Computed values

Crystal & Space group & Case & Functional & Density of states within about 0.2 eV of the Fermi level [states/eV per atom] \\
\hline
CaY$_2$Te$_3$ & P$\bar{3}$m1, no. 164 & (11$\bar{2}$0) surface, 10.9 Å film & r²SCAN & 0.545 \\
Sc$_2$NiIn$_2$Sn$_4$ & Cmmm, no. 65 & - & SG4 & 0.540 \\